First-principles data

At the r2SCAN+rVV10 level, Y₄P₃S (#139) shows a reflectivity difference ΔR between polarisations at λ = 1550 nm of 1 points.